Calculated properties

| Compound | Case | Method | Remark | Result |
|---|---|---|---|---|
| OH-terminated monoclinic HfO₂(1̄11) (2.3 terminal and 2.3 bridging OH nm⁻²) | reaction O-H* + MoO2Cl2 → O-MoO2Cl* + HCl, 1.31 nm² periodic slab model | r2SCAN+rVV10 | not checked against measurements | ΔE_rxn (separated reactants → adsorbed products) -2.33 eV; energy of the separated products relative to the separated reactants -1.82 eV; product desorption energy 0.51 eV |
| 4H-silicon carbide | Oᵢ, 4H polytype, charge +1, spin 1/2, about Cs symmetry, nucleus: Si with 1 O at 1.76 Å and 3 C at 1.83 to 1.86 Å, 2.55 Å from the atom with the most spin, mean of 2 alike | HSE06 | the isotropic part lacks core polarization | weakest principal silicon-29 hyperfine coupling -20.6 MHz; intermediate-magnitude principal value of the ²⁹Si hyperfine tensor -20.9 MHz; ²⁹Si A-tensor eigenvalue of greatest magnitude -26.0 MHz |